DFT results

We ran revM06 on Al3 N2 P1 (space group No. 44) (+1.6% (001) biaxial strain, out-of-plane dimension fixed) and found that its calculated lowest direct band-gap energy E$_{dir}$ is 2.185 eV.